With PET-OMat-S (machine-learned potential), we obtain for Hf8NiCo3 in P4/mmm, No. 123 (remark: without LO-TO splitting) a maximum zone-center phonon frequency (no LO-TO splitting) of 162 cm⁻¹.